Task: estimate the DFT (r2SCAN) result for CaPm₂O₄ (calcium promethium oxide) (Pbam, #55) (remark: 4f moments left out).
Answer: total magnetic moment per atom 0.00 μB/atom